First-principles data

| formula | system | theory | remark | result |
|---|---|---|---|---|
| Si(111) with one Cl on each top Si atom | etch step F(g) → F (on its neighbour Si), with the surface's Si-Si parted (the first reaction of F• near the Si-Si back bond of (*Si)2SiCl2; once the site has reacted with 1 Cl2), simulation cell with a 1.15 nm² cross-section parallel to the surface | rev-vdW-DF2//r2SCAN+rVV10 | r2SCAN+rVV10 missed its lab check on barriers; a barrierless path may exist; an adsorbed atom starts beneath the surface; another bond may react more easily; includes the strain of a crowded layer; its electronic state is in doubt; semilocal DFT tends to lower or remove radicals' barriers; the etchant has already bound at the start; the saddle covers only part of the step; the saddle may be that of another motion | activation barrier in the reverse direction 1.03 eV |
| amorphous InGaZnO4 surface with an OH density of 6.9 nm⁻² | etch step *In + *OH + HF(g) + NH3(g) → *In-F + H2O(g) + NH3(g) (HF turning OH into H2O, with NH3 as the proton's relay, with its F going to In), simulation cell with a 1.16 nm² cross-section parallel to the surface | ωB97M-V//r2SCAN+rVV10 | not checked against measurements; a barrierless path may exist; a higher saddle may lie on the way; one patch of a glass that a learned potential made; the saddle covers only a later part of the step; the saddle covers only part of the step; the surface is metastable, as it has a lower form | reverse barrier from the adsorbed products 0.22 eV |
| O vacancy near the interface of monoclinic-phase HfO2(001) on an amorphous SiO2 layer | 2.2 Å into the amorphous SiO2 from interface 1, total charge 0, reaction: among the atoms of Si-Si + a free H atom, a step that breaks Si-Si and Si-O and forms Si-H | RPBE | one path at one site in one model; a more direct path may be much lower; not checked against measurements | energy of the transition state relative to the final state 1.23 eV |
| SiO2(101) (α-cristobalite) with a surface hydroxyl density of 4.9 nm⁻² in the form of single silanols | etch step (*NH)2(*O)SiF + H(g) → (*NH)(*O)SiHF + *NH• (H• breaking the Si-N back bond, from the Si side; NH in place of two of the site's O neighbours), simulation cell with a 1.63 nm² cross-section parallel to the surface | HSE06-D3(BJ)//r2SCAN+rVV10 | this method missed its lab check on barriers; semilocal DFT tends to lower or remove radicals' barriers; the product is barely a minimum | activation barrier in the reverse direction 0.02 eV |
| an N dangling bond (backed by two Si) near the interface of Si3N4 on the polar faces of GaN | 5.5 Å into the amorphous Si3N4 from interface 1, the Ga face, (0001), of GaN against Si3N4, total charge 0, reaction: N• + H2 → N-H + H | RPBE | one path at one site in one model; the released atom ends up bonded, not free; not checked against measurements | energy of the transition state relative to the final state 1.02 eV |
| β-Si3N4(10-10) with 4.5 × 10¹⁴ NH2/cm² and 4.5 × 10¹⁴ NH/cm² | etch step (*N)3Si(NH2) + HF(g) → (*N)3SiF + NH3(g) (HF replacing NH2), computational cell spanning 1.32 nm² in the surface plane | r2SCAN+rVV10 | this method missed its lab check on barriers; a higher saddle may lie on the way; the saddle covers only a later part of the step; the saddle covers only part of the step | reverse barrier from the adsorbed products 1.64 eV |
| near-interface regular oxygen atom, a-SiO2 on a-InGaZnO4 | 5.6 Å into the amorphous SiO2 from interface 1, total charge +1, reaction: O-H → H on another O, sought towards the channel's middle | HISS | one path at one site in one model; the products have a lower arrangement; not checked against measurements | energy of the transition state relative to the final state 0.73 eV; energy of the final state relative to the initial state -0.25 eV |
| dangling bond on a Si atom back-bonded to three Si, near the interface between SiO2 and Si-strained Si0.75Ge0.25(001) | 0.8 Å into the Si0.75Ge0.25 from interface 2, total charge 0, reaction: Si• + HF → Si-F + H | RPBE | one path at one site in one model; the released atom ends up bonded, not free; the products have a lower arrangement; not checked against measurements | energy of the transition state relative to the final state 1.17 eV; energy of the final state relative to the initial state -0.26 eV |
| a Si dangling bond (backed by two Si and one Ge) near the interface of HfO2/SiO2 on Si0.5Ge0.5(001) strained to Si | 0.6 Å into the Si0.5Ge0.5 from interface 4, the lower (001) face of Si0.5Ge0.5 against SiO2, total charge 0, reaction: Si• + H2 → Si-H + H | HSE06 | one path at one site in one model; the released atom ends up bonded, not free; more than one step, with one saddle converged; the products have a lower arrangement; this method missed its lab check | energy of the transition state relative to the final state 0.79 eV |
| H-terminated Ge(110) (one H per surface Ge atom) | etch step (*Ge)(*GeH)2GeH + HCl(g) → (*Ge)(*GeH)2GeCl + H2(g) (HCl replacing H), computational cell spanning 1.36 nm² in the surface plane | HSE06-D3(BJ)//r2SCAN+rVV10 with a CCSD(T) cluster correction | r2SCAN+rVV10 missed its lab check on barriers; a state may be no true minimum | reverse barrier from the adsorbed products 2.20 eV |
| chlorine-passivated Si0.5Ge0.5(100)-2×1 surface with a single Cl bonded to every dimer atom | etch step (*Ge)(*Si)(*SiCl)GeCl + HCl(g) → (*Ge)(*SiCl)GeCl2 + *SiH (HCl breaking the Ge-Si back bond), at the Ge that starts bonded to Cl at 2.16, Si at 2.41, Si at 2.47 and Ge at 2.44 Å, whose 2.41 Å bond breaks, 1.22 nm² cell | r2SCAN+rVV10 | this method missed its lab check on barriers; a higher saddle may lie on the way; a lower path may exist; one random arrangement of the alloy; other bonds change too; the product probably lies well above its usual form | backward activation energy Ea,b 0.84 eV |
| an O vacancy near the interface of amorphous Al2O3 on amorphous InGaZn4O7 | 2.1 Å into the amorphous Al2O3 from interface 2, total charge +1, reaction: H in the O vacancy → the vacancy + H on a nearby anion | HSE06 | one path at one site in one model; not checked against measurements | energy of the transition state relative to the final state 1.20 eV |
| Si₂Ge≡Si• centre near the HfO2/SiO2/Si0.75Ge0.25(001) interface, Si0.75Ge0.25 pseudomorphically strained to Si | 0.4 Å into the Si0.75Ge0.25 from interface 1, the upper (001) face of Si0.75Ge0.25 against SiO2, total charge +1, reaction: Si-H + H in a bond of the channel → bare Si + H2 | r2SCAN | one path at one site in one model; the same calculation in HSE06 missed its lab check | energy of the transition state relative to the final state 0.64 eV |
| otherwise H-covered Si0.25Ge0.75(001)-2×1 | reaction Ge2H6(g) → GeH3* + GeH3* (dissociative adsorption) at the two atoms of one dimer (bare Si and bare Si), 2.51 nm² cell | rev-vdW-DF2//r2SCAN+rVV10 | r2SCAN+rVV10 missed its lab check on barriers; a lower path may exist; one random arrangement of the alloy; other bonds change too; the product isn't quite the equation's | ΔE‡_rev 1.34 eV |
| V_O near the a-HfO2/a-InGaZn4O7 interface | 1.8 Å into the amorphous InGaZn4O7 from interface 1, total charge +2, reaction: H in the O vacancy + H on a nearby anion → the vacancy + H2 | HSE06 | one path at one site in one model; not checked against measurements | energy of the transition state relative to the final state 0.16 eV |
| adsorbate-free amorphous HfO2 | etch step *HfF3 + HF(g) → *HfF3-F + H (on 1 O) (HF splitting its H-F bond; once the site has reacted with 3 HF), simulation cell with a 1.19 nm² cross-section parallel to the surface | rev-vdW-DF2//r2SCAN+rVV10 | not checked against measurements; a higher saddle may lie on the way; a lower path may exist; one patch of a glass that a learned potential made; other bonds change too; the product isn't quite the equation's | activation barrier in the reverse direction 0.63 eV |